Compound	Space group	Case	Method	Effective mass of electrons [m_e]
GeSi2N4	P21/m	+1% biaxial strain in the (010) plane, other dimensions held	DFT (PBEsol)	0.42